Computed values

PBEsol on HSE06 geometries gives Y on Hf's site next to a vacancy of O in monoclinic HfO2 (space group P21/c) (charge 0, spin 1/2, on the O site with 3 Hf at a mean 2.08 Å, about C1 symmetry, nucleus: O with 3 Hf at 2.04 to 2.18 Å, 3.73 Å from the atom with the most spin) a Fermi contact hyperfine coupling a_iso of ¹⁷O of -8.24 MHz, an anisotropic ¹⁷O hyperfine coupling constant b (A∥ = a + 2b) of -1.35 MHz, a C_Q(¹⁷O) of 0.97 MHz and a site spin magnetisation (Voronoi-cell integration) of 0.036 electrons.
HSE gives Os_Ga in monoclinic ZnGaInO4 (space group P2/m, no. 10) (Ga and Zn ordered in rows, charge +3, spin 1, about Cs symmetry, nucleus: O with 1 Ga at 1.93 Å, 1 Os at 2.06 Å and 2 Zn at 2.10 Å, 2.06 Å from the atom with the most spin) a Fermi contact hyperfine coupling a_iso of ¹⁷O of 3.06 MHz, an anisotropic ¹⁷O hyperfine coupling constant b (A∥ = a + 2b) of 1.79 MHz, a site spin magnetisation (Voronoi-cell integration) of 0.034 electrons, a l = 0 projected spin population in the atom's PAW sphere of -0.001 electrons and a net p-electron spin within the atom's projector augmented-wave sphere of 0.008 electrons.